zinc-blende CdSe, -1% uniaxial strain along [110] by DFT-LDA => strain energy Es 0.442 meV atom⁻¹, uniaxial stress (tension positive) -0.444 GPa
CuKO3Sb (Imm2, No. 44) by SevenNet-0 (machine-learned potential) (remark: without LO-TO splitting) => highest-frequency Γ mode without LO–TO splitting 505 cm-1